Computed values

When an O atom (bonded to 2 In and 2 Zn; 2.54 Å from the defect) at two interstitial H from a split H2 (charge 0; as one H on metal and a hydroxyl; the metals nearest to either H are Zn at 1.7 Å, Zn at 1.8 Å, Zn at 2.2 Å, In at 2.6 Å and In at 2.8 Å) in In-Ga-Zn oxide (amorphous, 2:1:3 metal atomic ratio) is calculated with LAK on r²SCAN geometries (remark: such values missed their lab check; a learned potential made the glass), the C_Q (e²qQ/h) of ¹⁷O is 1.84 MHz. We ran LAK on r²SCAN geometries on an O atom (bonded to 2 In and 2 Ga; 3.41 Å from the defect) at interstitial H (charge -1; as a hydroxyl; nearest metals Zn at 2.3 Å, Ga at 2.3 Å, In at 2.5 Å, Ga at 2.8 Å and Ga at 3.0 Å) in In-Ga-Zn oxide (amorphous, 1:4:1 metal atomic ratio) (remark: such values missed their lab check; a learned potential made the glass; metals trap two of the electrons, and in HSE06 such forms are almost never as stable as charge +1) and found that its C_Q (e²qQ/h) of ¹⁷O is 3.79 MHz. When an O atom (bonded to 1 In and 2 Ga; 2.57 Å from the defect) at an O vacancy holding two H (charge 0; as two H on metals; the missing O was bonded to 3 In and 1 Ga; nearest metals In at 2.1 Å, Ga at 2.2 Å, In at 2.4 Å, In at 2.4 Å and Ga at 3.7 Å) in In-Ga-Zn oxide (amorphous, 3:2:1 metal atomic ratio) is calculated with LAK on r²SCAN geometries (remark: such values missed their lab check; a learned potential made the glass), the C_Q (e²qQ/h) of ¹⁷O is 4.86 MHz.